Simulation summary

Cu2SnTe3(101) (Imm2) grown on Au(111) (Fm-3m) was studied in r2SCAN+rVV10, where its work of separation equals 1.32 J/m², its shortest distance across equals 2.58 Å and its contact potential equals -0.702 eV.
Within r2SCAN+rVV10 with HSE06 band edges, the SnO(001) (P4/nmm)/MoS2(0001) (P63/mmc) heterointerface is found to have a valence offset (film less substrate) of 1.07 eV and a conduction offset (film less substrate) of -0.129 eV.
MgO2H2(0001) (P-3m1) with a ZrSi2(010) (Cmcm) overlayer was studied in r2SCAN+rVV10 with HSE06 band edges (remark: this method failed a lab check: a barrier's change between two metals on one substrate), where its electron barrier equals 1.39 eV and its hole barrier equals 5.15 eV.
Al0.375Ga0.625As0.6875P0.3125/In0.3125Al0.6875As0.875P0.125, (001) orientation, at the in-plane lattice constant of AlAs was studied in HSE06 + spin-orbit coupling, where its electron barrier from the first layer into the second equals -0.0631 eV, its hole barrier from the first layer into the second equals 0.0469 eV, its computed first layer's gap equals 1.85 eV and its computed second layer's gap equals 1.83 eV.